Simulation summary

We ran r2SCAN on HSE06 geometries on a substitutional Ti impurity at the Zr site complexed with a substitutional Si impurity at the Zr site (Ti_Zr–Si_Zr) in monoclinic O2Zr (#14) (charge +1, spin 1/2, about C1 symmetry, nucleus: Zr with 7 O at 2.04 to 2.28 Å, 2.18 Å from the atom with the most spin) (remark: a lower, rearranged state exists; the isotropic part is numerically unsure by about 3 MHz; the isotropic part lacks core polarization; in a test radical the isotropic part was over 25% off the all-electron value) and found that its ⁹¹Zr Fermi contact term A_iso is 5.57 MHz. We ran PBEsol on HSE06 geometries on Ga on Hf's site next to Ta on Hf's site in HfZrO4 (Pc) (polar orthorhombic phase, Hf and Zr in alternate (001) planes, charge +1, spin 1/2, about C1 symmetry, nucleus: Zr with 7 O at 2.01 to 2.35 Å, 2.35 Å from the atom with the most spin) (remark: a lower, rearranged state exists; the isotropic part is numerically unsure by about 3 MHz; the isotropic part lacks core polarization) and found that its ⁹¹Zr Fermi contact term A_iso is 3.42 MHz.